Computed values

Within RPBE, Li6La2C2SeS (space group Cm) (remark: doubtful: it includes the strain energy of another functional's geometry) is found to have an enthalpy of mixing ΔH_mix from the P3m1 end members Li3LaCS and Li3LaCSe of 2.564 meV per atom.
SnWTe3Se (space group C2/m, monoclinic) was studied in optB88-vdW, where its electronic density of states near the Fermi level (within about 0.4 eV) equals 0.549 states/eV per atom.
Within r2SCAN, a neutral P vacancy (V_P) in SnSrP (space group P4/nmm, tetragonal) (supercell of 24 atoms) is found to have an electronic density of states near the Fermi level (within about 0.4 eV) of 0.237 states/eV per atom.
ordered V2CoNiSi1.5Ge0.5 (space group Fmm2, orthorhombic) was studied in PBE, where its average distance between Ge and its 4 nearest neighbours equals 2.412 angstrom.